Simulation summary

r2SCAN+rVV10 run on Fd-3m La2Zr2O7(110) on Fm-3m Ir(110) (remark: this method missed its lab check) finished: static permittivity of the film along the normal = 27.9
r²SCAN run on amorphous SiO2/largely crystalline HfO2 with a mixed oxide layer of 50% Ge and 50% Sr at 3.6×10¹⁴ cations/cm² (remark: a learned potential made the glass; this method failed its lab check) finished: threshold shift = -0.440 V, added thickness = 1.361 Å, energy per cation from its crystalline oxide = -0.656 eV